Relaxed structures from a DFT study of the aqueous cleavage of the Si-O bond of Si(CH3)(OH)2-OSiH3 (a cluster model of a low-k organosilicate) by water (helped by F⁻); 3 further explicit waters

They can include metastable forms and fragments. Learned potentials proposed many of the starting structures.

An intermediate (1 C, 1 F, 16 H, 7 O and 2 Si atoms, charge -1, singlet), relaxed in B3LYP-D4 in a continuum of water:
27
pbc="F F F"
C -1.105 -1.825 1.371
Si -0.506 -0.365 0.355
O -0.535 -0.509 -1.342
O -0.05 1.069 1.145
O 1.23 -0.884 0.347
Si 2.152 -2.102 0.904
O -1.048 1.752 -2.787
F -3.3 1.251 2.111
O 2.636 1.134 -1.042
O -2.14 0.443 0.201
O 0.477 3.034 -0.814
H -0.641 -1.805 2.372
H -2.195 -1.844 1.507
H -0.805 -2.774 0.897
H 0.273 -0.919 -1.682
H 0.861 1.014 1.466
H 2.093 -2.22 2.387
H 3.565 -1.847 0.519
H 1.751 -3.418 0.334
H -0.892 0.894 -2.318
H -0.58 1.664 -3.631
H 1.978 1.861 -1.026
H 2.187 0.403 -0.563
H -2.762 -0.057 -0.345
H -2.78 0.885 1.268
H 0.198 2.463 -0.065
H -0.063 2.703 -1.568
